1. Cu5Sc5O13 in P1: r²SCAN volume per atom 11.6 Å³/atom